First-principles data

At the DFT-HSE06 level, interstitial O near the interface of SiO2 on Si(111) (2.9 Å into the amorphous SiO2 from interface 1, bonded to 1 O + 1 Si at charge 0, bonded to 2 Si at charge -2, Fermi level at the VBM of Si, against O2 molecules) (remark: one site in one model; includes a wider rearrangement of the stack; not checked against measurements) shows an E_form(q = -2) of 1.81 eV.